DFT results

We ran r2SCAN+rVV10 on polar o-ZrO$_{2}$ co-doped on the cation sublattice with Sc (9.38%) and V (9.38%) (stress-free, one quasi-random Zr26Sc3V3O64 cell, single domain, axis 1 the long one and 3 along the polarization as counted from fluorite) (remark: not checked against measurements) and found that its elastic constant C11 is 296 GPa, its elastic constant C22 is 347 GPa, its elastic constant C33 is 352 GPa, its elastic constant C23 is 122 GPa, its elastic constant C13 is 83 GPa and its elastic constant C12 is 110 GPa.
We ran PBEsol on Ti-alloyed polar Pca2₁ Hf$_{0.5}$Zr$_{0.5}$O$_{2}$ with Ti on 6.25% of cation sites ((111) film at -3% biaxial strain, one quasi-random Hf15Zr15Ti2O64 cell, single domain, axis 1 the long one and 3 along the polarization as counted from fluorite) (remark: not checked against measurements) and found that its elastic constant C11 is 437 GPa, its elastic constant C22 is 402 GPa, its elastic constant C33 is 368 GPa, its elastic constant C23 is 136 GPa, its elastic constant C13 is 141 GPa and its elastic constant C12 is 188 GPa.
We ran LDA on wurtzite GaN doped with 8.33% Sc on the cation sites ((0001) film at -1% biaxial strain, one quasi-random Ga44Sc4N48 cell, single domain) (remark: not checked against measurements) and found that its elastic constant C11 is 354 GPa, its elastic constant C12 is 154 GPa, its elastic constant C13 is 117 GPa, its elastic constant C33 is 380 GPa and its elastic constant C44 is 86 GPa.
When polar orthorhombic ZrO$_{2}$ containing Ge on 3.12% of cation sites and uncompensated V_O on 3.12% of O sites (stress-free, one quasi-random Zr31GeO62 cell, single domain, axis 1 the long one and 3 along the polarization as counted from fluorite) is calculated with HSE06 (remark: not checked against measurements), the elastic constant C11 is 323 GPa, the elastic constant C22 is 366 GPa, the elastic constant C33 is 359 GPa, the elastic constant C23 is 121 GPa, the elastic constant C13 is 95 GPa and the elastic constant C12 is 125 GPa.